DFT results

Formula  System  Theory  Remark  Transition-state Bader charge of the reacting Co atom [e]  Transition-state Bader charge of the reacting Hf atom [e]  Transition-state Bader charge of the reacting N atom [e]
bare Co(0001)  reaction Hf(NMe2)4 → Hf(NMe2)3* + NMe2* (Hf(NMe2)4 = tetrakis(dimethylamido)hafnium) at a full inhibitor layer of bis(dimethylamino)dimethylsilane (bound by SiMe2(NMe2)2 → SiC6H17N2* + ½ H2; 0.7 per nm²), 1.47 nm² cell  r2SCAN+rVV10  an unconfirmed saddle; the inhibitors move aside, over an unknown barrier  0.22  2.24  -1.11